1. FeB-type TiSi, Zn in dilute solid solution: DFT (LDA) Zn solution enthalpy 0.52 eV, solution energy of Zn at the solubility limit 0.58 eV, Zn impurity relaxation volume Ω_rel 2.1 Å3